{"formula": "calcium selenate (CaSeO4)", "sg": "Cmce", "xc": "r²SCAN", "vibrational free energy (50 K) [meV/atom]": 72, "vibrational free energy (100 K) [meV/atom]": 70, "vibrational free energy (200 K) [meV/atom]": 60, "vibrational free energy (298 K) [meV/atom]": 43, "vibrational free energy (600 K) [meV/atom]": -46, "vibrational free energy (1000 K) [meV/atom]": -218}
{"formula": "Al2AuCuS4", "sg": "I-42m", "xc": "r²SCAN", "vibrational free energy (50 K) [meV/atom]": 42, "vibrational free energy (100 K) [meV/atom]": 37, "vibrational free energy (200 K) [meV/atom]": 17, "vibrational free energy (298 K) [meV/atom]": -11, "vibrational free energy (600 K) [meV/atom]": -139, "vibrational free energy (1000 K) [meV/atom]": -367}
{"formula": "SmBr3", "sg": "Cmcm", "xc": "r²SCAN+rVV10", "vibrational free energy (50 K) [meV/atom]": 20, "vibrational free energy (100 K) [meV/atom]": 14, "vibrational free energy (200 K) [meV/atom]": -13, "vibrational free energy (298 K) [meV/atom]": -52, "vibrational free energy (600 K) [meV/atom]": -215, "vibrational free energy (1000 K) [meV/atom]": -491}
{"formula": "MoZnTeO6", "sg": "P21212", "xc": "r²SCAN+rVV10", "vibrational free energy (50 K) [meV/atom]": 66, "vibrational free energy (100 K) [meV/atom]": 64, "vibrational free energy (200 K) [meV/atom]": 53, "vibrational free energy (298 K) [meV/atom]": 34, "vibrational free energy (600 K) [meV/atom]": -60, "vibrational free energy (1000 K) [meV/atom]": -239}
{"formula": "YAgO2", "sg": "P63/mmc", "xc": "r²SCAN", "vibrational free energy (50 K) [meV/atom]": 51, "vibrational free energy (100 K) [meV/atom]": 48, "vibrational free energy (200 K) [meV/atom]": 32, "vibrational free energy (298 K) [meV/atom]": 8, "vibrational free energy (600 K) [meV/atom]": -103, "vibrational free energy (1000 K) [meV/atom]": -308}
{"formula": "K5NaCe2S6O24", "sg": "C2/m", "xc": "r²SCAN+U", "vibrational free energy (50 K) [meV/atom]": 84, "vibrational free energy (100 K) [meV/atom]": 81, "vibrational free energy (200 K) [meV/atom]": 70, "vibrational free energy (298 K) [meV/atom]": 51, "vibrational free energy (600 K) [meV/atom]": -38, "vibrational free energy (1000 K) [meV/atom]": -209}
{"formula": "AlPtPr", "sg": "Pnma", "xc": "r²SCAN", "vibrational free energy (50 K) [meV/atom]": 26, "vibrational free energy (100 K) [meV/atom]": 20, "vibrational free energy (200 K) [meV/atom]": -4, "vibrational free energy (298 K) [meV/atom]": -38, "vibrational free energy (600 K) [meV/atom]": -189, "vibrational free energy (1000 K) [meV/atom]": -448}
{"formula": "In2CuAgTe4", "sg": "I-42m", "xc": "r²SCAN+rVV10", "vibrational free energy (50 K) [meV/atom]": 19, "vibrational free energy (100 K) [meV/atom]": 11, "vibrational free energy (200 K) [meV/atom]": -19, "vibrational free energy (298 K) [meV/atom]": -60, "vibrational free energy (600 K) [meV/atom]": -232, "vibrational free energy (1000 K) [meV/atom]": -519}
{"formula": "Ba2LuFeO6", "sg": "Fm-3m", "xc": "r²SCAN+U", "vibrational free energy (50 K) [meV/atom]": 54, "vibrational free energy (100 K) [meV/atom]": 52, "vibrational free energy (200 K) [meV/atom]": 41, "vibrational free energy (298 K) [meV/atom]": 21, "vibrational free energy (600 K) [meV/atom]": -78, "vibrational free energy (1000 K) [meV/atom]": -267}
{"formula": "hexagonal molybdenum monophosphide", "xc": "r²SCAN", "vibrational free energy (50 K) [meV/atom]": 54, "vibrational free energy (100 K) [meV/atom]": 53, "vibrational free energy (200 K) [meV/atom]": 44, "vibrational free energy (298 K) [meV/atom]": 27, "vibrational free energy (600 K) [meV/atom]": -65, "vibrational free energy (1000 K) [meV/atom]": -243}
{"formula": "CrSbSe4", "sg": "C2/m", "xc": "r²SCAN+rVV10", "vibrational free energy (50 K) [meV/atom]": 28, "vibrational free energy (100 K) [meV/atom]": 24, "vibrational free energy (200 K) [meV/atom]": 4, "vibrational free energy (298 K) [meV/atom]": -28, "vibrational free energy (600 K) [meV/atom]": -168, "vibrational free energy (1000 K) [meV/atom]": -413}
{"formula": "Na3Li3In2F12", "sg": "Ia-3d", "xc": "r²SCAN", "vibrational free energy (50 K) [meV/atom]": 51, "vibrational free energy (100 K) [meV/atom]": 48, "vibrational free energy (200 K) [meV/atom]": 36, "vibrational free energy (298 K) [meV/atom]": 14, "vibrational free energy (600 K) [meV/atom]": -91, "vibrational free energy (1000 K) [meV/atom]": -287}
{"formula": "GdScBr6", "sg": "C2", "xc": "r²SCAN+rVV10", "vibrational free energy (50 K) [meV/atom]": 20, "vibrational free energy (100 K) [meV/atom]": 13, "vibrational free energy (200 K) [meV/atom]": -17, "vibrational free energy (298 K) [meV/atom]": -57, "vibrational free energy (600 K) [meV/atom]": -226, "vibrational free energy (1000 K) [meV/atom]": -509}
{"formula": "NbSbO4", "sg": "Pna21", "xc": "r²SCAN", "vibrational free energy (50 K) [meV/atom]": 64, "vibrational free energy (100 K) [meV/atom]": 62, "vibrational free energy (200 K) [meV/atom]": 51, "vibrational free energy (298 K) [meV/atom]": 33, "vibrational free energy (600 K) [meV/atom]": -59, "vibrational free energy (1000 K) [meV/atom]": -236}
{"formula": "Bi2SrTe4", "sg": "R-3m", "xc": "r²SCAN+rVV10", "vibrational free energy (50 K) [meV/atom]": 14, "vibrational free energy (100 K) [meV/atom]": 5, "vibrational free energy (200 K) [meV/atom]": -28, "vibrational free energy (298 K) [meV/atom]": -73, "vibrational free energy (600 K) [meV/atom]": -256, "vibrational free energy (1000 K) [meV/atom]": -559}
{"formula": "trechmannite AgAsS2", "xc": "r²SCAN", "vibrational free energy (50 K) [meV/atom]": 31, "vibrational free energy (100 K) [meV/atom]": 25, "vibrational free energy (200 K) [meV/atom]": 2, "vibrational free energy (298 K) [meV/atom]": -32, "vibrational free energy (600 K) [meV/atom]": -177, "vibrational free energy (1000 K) [meV/atom]": -429}
{"formula": "IrInF6", "sg": "C2/m", "xc": "r²SCAN+rVV10", "vibrational free energy (50 K) [meV/atom]": 54, "vibrational free energy (100 K) [meV/atom]": 51, "vibrational free energy (200 K) [meV/atom]": 37, "vibrational free energy (298 K) [meV/atom]": 15, "vibrational free energy (600 K) [meV/atom]": -90, "vibrational free energy (1000 K) [meV/atom]": -287}
{"formula": "dicesium chromate (Cs2CrO4)", "sg": "Pnma", "xc": "r²SCAN", "vibrational free energy (50 K) [meV/atom]": 57, "vibrational free energy (100 K) [meV/atom]": 51, "vibrational free energy (200 K) [meV/atom]": 30, "vibrational free energy (298 K) [meV/atom]": 1, "vibrational free energy (600 K) [meV/atom]": -127, "vibrational free energy (1000 K) [meV/atom]": -351}
{"formula": "Sr3ZnCoO6", "sg": "C2/c", "xc": "r²SCAN+U", "vibrational free energy (50 K) [meV/atom]": 55, "vibrational free energy (100 K) [meV/atom]": 54, "vibrational free energy (200 K) [meV/atom]": 43, "vibrational free energy (298 K) [meV/atom]": 24, "vibrational free energy (600 K) [meV/atom]": -72, "vibrational free energy (1000 K) [meV/atom]": -257}
{"formula": "Sr3Ga2Sb4", "sg": "C2/c", "xc": "r²SCAN+rVV10", "vibrational free energy (50 K) [meV/atom]": 19, "vibrational free energy (100 K) [meV/atom]": 13, "vibrational free energy (200 K) [meV/atom]": -16, "vibrational free energy (298 K) [meV/atom]": -55, "vibrational free energy (600 K) [meV/atom]": -221, "vibrational free energy (1000 K) [meV/atom]": -502}
{"formula": "In3Y2LaTe6", "sg": "C2/m", "xc": "r²SCAN+rVV10", "vibrational free energy (50 K) [meV/atom]": 14, "vibrational free energy (100 K) [meV/atom]": 5, "vibrational free energy (200 K) [meV/atom]": -28, "vibrational free energy (298 K) [meV/atom]": -74, "vibrational free energy (600 K) [meV/atom]": -257, "vibrational free energy (1000 K) [meV/atom]": -561}
{"formula": "downeyite (selenious anhydride)", "xc": "r²SCAN+rVV10", "vibrational free energy (50 K) [meV/atom]": 68, "vibrational free energy (100 K) [meV/atom]": 65, "vibrational free energy (200 K) [meV/atom]": 54, "vibrational free energy (298 K) [meV/atom]": 35, "vibrational free energy (600 K) [meV/atom]": -60, "vibrational free energy (1000 K) [meV/atom]": -239}
{"formula": "CrSO4F", "sg": "P-1", "xc": "r²SCAN+U", "vibrational free energy (50 K) [meV/atom]": 93, "vibrational free energy (100 K) [meV/atom]": 92, "vibrational free energy (200 K) [meV/atom]": 85, "vibrational free energy (298 K) [meV/atom]": 72, "vibrational free energy (600 K) [meV/atom]": 2, "vibrational free energy (1000 K) [meV/atom]": -143}
{"formula": "Zn(N3)2", "sg": "P21/c", "xc": "r²SCAN+rVV10", "vibrational free energy (50 K) [meV/atom]": 108, "vibrational free energy (100 K) [meV/atom]": 105, "vibrational free energy (200 K) [meV/atom]": 93, "vibrational free energy (298 K) [meV/atom]": 75, "vibrational free energy (600 K) [meV/atom]": -14, "vibrational free energy (1000 K) [meV/atom]": -181}